Computed values

With the Bethe-Salpeter equation for an X-ray absorption spectrum (on r2SCAN's bands), we obtain for monoclinic Ga₂S₃ (remark: at one of S's 3 sites) a cross-section at the first peak of the S K edge by the Bethe-Salpeter equation of 0.38 Mb.
Calculations on rocksalt CaS with the Bethe-Salpeter equation for an X-ray absorption spectrum (on r2SCAN's bands) yield a cross-section at the first peak of the S K edge by the Bethe-Salpeter equation of 0.21 Mb.
With the Bethe-Salpeter equation for an X-ray absorption spectrum (on r2SCAN's bands), we obtain for rhombohedral Bi1 S1 Sb1 Te2 (space group R3m) a cross-section at the first peak of the S K edge by the Bethe-Salpeter equation of 0.50 Mb.
Calculations on trigonal Mo1 S1 Se1 (space group P3̄m1) with the Bethe-Salpeter equation for an X-ray absorption spectrum (on r2SCAN's bands) yield a cross-section at the first peak of the S K edge by the Bethe-Salpeter equation of 0.40 Mb.
Calculations on orthorhombic S2 Sc2 Te1 (space group Immm) with the Bethe-Salpeter equation for an X-ray absorption spectrum (on r2SCAN's bands) yield a cross-section at the first peak of the S K edge by the Bethe-Salpeter equation of 0.19 Mb.